First-principles data

α-aluminium trifluoride, Se substituting for F (Se_F), Δμi = 0 for all elements, relative to the elemental phases
functional: HSE06
remark: not checked against measurements
defect formation energy E^f for a mid-gap Fermi level: 7.85 eV
most stable charge state with the Fermi level at midgap: 0.00 e
E_f(q = +4, EF = E_VBM): -4.07 eV
E_f(q = +3, EF = E_VBM): -2.91 eV
E_f(q = +1, EF = E_VBM): 3.45 eV
E_f(q = 0, EF = E_VBM): 7.85 eV

Ga3AlP4 (P-43m), Ag on Al's site, an ordered alloy, with the pure elements as reservoirs
functional: r2SCAN with HSE06 band edges
remark: not checked against measurements
defect formation energy E^f for a mid-gap Fermi level: 3.03 eV
most stable charge state with the Fermi level at midgap: -2 e

Ta3N5 (Cmcm), interstitial Fe, with the pure elements as reservoirs
functional: HSE06
remark: a lower state may be missing; a hybrid suits this metal reservoir poorly; not checked against measurements
defect formation energy E^f for a mid-gap Fermi level: -0.81 eV
most stable charge state with the Fermi level at midgap: 2 e
E_f(q = +4, EF = E_VBM): -3.81 eV
E_f(q = +3, EF = E_VBM): -3.56 eV
E_f(q = +2, EF = E_VBM): -3.09 eV
E_f(q = +1, EF = E_VBM): -1.26 eV

Al4Sb3As (P-43m, no. 215), Y substituting for Al (Y_Al), ordered structure, atoms exchanged with the bulk elements
functional: HSE06
remark: a hybrid suits this metal reservoir poorly; not checked against measurements
defect formation energy E^f for a mid-gap Fermi level: -0.29 eV
most stable charge state with the Fermi level at midgap: 0.00 e
E_f(q = 0, EF = E_VBM): -0.29 eV

cubic scandium sesquioxide, K at an interstitial site (K_i), Δμi = 0 for all elements, relative to the elemental phases
functional: rev-vdW-DF2 with HSE06 band edges
remark: a lower state may be missing; not checked against measurements
defect formation energy E^f for a mid-gap Fermi level: 3.49 eV
most stable charge state with the Fermi level at midgap: 1 e

cristobalite-like germanium(IV) selenide (I-42d, no. 122), Pt at an interstitial site (Pt_i), Δμi = 0 for all elements, relative to the elemental phases
functional: HSE06
remark: a lower state may be missing; a hybrid suits this metal reservoir poorly; not checked against measurements
defect formation energy E^f for a mid-gap Fermi level: 0.58 eV
most stable charge state with the Fermi level at midgap: 0.00 e
E_f(q = +2, EF = E_VBM): -0.45 eV
E_f(q = +1, EF = E_VBM): -0.13 eV
E_f(q = 0, EF = E_VBM): 0.58 eV
E_f(q = -2, EF = E_VBM): 4.37 eV

rhombohedral Bi2Se3 (R-3m), interstitial Si, with the pure elements as reservoirs
functional: HSE06
remark: a lower state may be missing; not checked against measurements
defect formation energy E^f for a mid-gap Fermi level: -0.24 eV
most stable charge state with the Fermi level at midgap: 4 e
E_f(q = +4, EF = E_VBM): -1.91 eV
E_f(q = +2, EF = E_VBM): -0.57 eV

luzonite Ga3AlAs4, F at an interstitial site (F_i), ordered structure, atoms exchanged with the bulk elements
functional: r2SCAN with HSE06 band edges
remark: a lower state may be missing; not checked against measurements
defect formation energy E^f for a mid-gap Fermi level: -2.79 eV
most stable charge state with the Fermi level at midgap: -1 e

Al2SbAs (P-4m2, no. 115), Sn substituting for Sb (Sn_Sb), ordered structure, atoms exchanged with the bulk elements
functional: HSE06
remark: not checked against measurements
defect formation energy E^f for a mid-gap Fermi level: 1.50 eV
most stable charge state with the Fermi level at midgap: -1 e
E_f(q = 0, EF = E_VBM): 1.65 eV
E_f(q = -1, EF = E_VBM): 2.17 eV

InAl3P4 (P-43m, no. 215), Sr substituting for Al (Sr_Al), ordered structure, atoms exchanged with the bulk elements
functional: HSE06
remark: not checked against measurements
defect formation energy E^f for a mid-gap Fermi level: 1.45 eV
most stable charge state with the Fermi level at midgap: -1 e
E_f(q = +1, EF = E_VBM): 1.96 eV
E_f(q = 0, EF = E_VBM): 2.00 eV
E_f(q = -1, EF = E_VBM): 2.65 eV

wurtzite cadmium monosulfide (P6_3mc, no. 186), vanadium substituting for Cd, Δμi = 0 for all elements, relative to the elemental phases
functional: rev-vdW-DF2 with HSE06 band edges
remark: not checked against measurements
defect formation energy E^f for a mid-gap Fermi level: -0.13 eV
most stable charge state with the Fermi level at midgap: 1 e

MgZnSe2 (P-4m2, no. 115), vanadium substituting for Mg, ordered structure, atoms exchanged with the bulk elements
functional: rev-vdW-DF2 with HSE06 band edges
remark: not checked against measurements
defect formation energy E^f for a mid-gap Fermi level: 2.07 eV
most stable charge state with the Fermi level at midgap: 1 e